According to r2SCAN+rVV10, CaInSnH (P3m1, trigonal) has an effective hole mass m_h* along the direction of largest mass of 0.53 m₀, a splitting between the top two valence bands at the VBM of 0.00 eV, a smallest vertical gap to the next band up among states near the conduction band edge of 0.60 eV, a minimum VB1–VB2 splitting over states near the VBM of 0.00 eV, an averaged effective mass of the heavier carrier type (electron or hole) of 0.22 m₀ and a contrast between electron and hole directions of 1.4.
At the r2SCAN+rVV10 level, Na2AuSb (Cmcm, orthorhombic) shows an effective hole mass m_h* along the direction of largest mass of 1.16 m₀, a splitting between the top two valence bands at the VBM of 0.49 eV, a smallest vertical gap to the next band up among states near the conduction band edge of 0.19 eV, a minimum VB1–VB2 splitting over states near the VBM of 0.13 eV, an absolute CBM offset between spin channels of 0.00 eV and a splitting between the spin-up and spin-down valence band maxima of 0.00 eV.
According to r2SCAN+rVV10, RhPS (P213, cubic) has an effective hole mass m_h* along the direction of largest mass of 0.45 m₀, a splitting between the top two valence bands at the VBM of 0.28 eV, a smallest vertical gap to the next band up among states near the conduction band edge of 0.12 eV, a minimum VB1–VB2 splitting over states near the VBM of 0.00 eV and an averaged effective mass of the heavier carrier type (electron or hole) of 1.54 m₀.
According to r2SCAN+rVV10, LiSrSb (Pnma, orthorhombic) has an effective hole mass m_h* along the direction of largest mass of 0.79 m₀, a splitting between the top two valence bands at the VBM of 0.14 eV, a smallest vertical gap to the next band up among states near the conduction band edge of 0.45 eV, a minimum VB1–VB2 splitting over states near the VBM of 0.07 eV and an averaged effective mass of the heavier carrier type (electron or hole) of 0.43 m₀.